Calculated properties

With MS1, we obtain for HfZr2SSe5 (Cm) (remark: doubtful: it includes the strain energy of another functional's geometry) an enthalpy of mixing ΔH_mix from the P31m end members Zr3SSe5 and Hf3SSe5 of 0.324 meV per atom.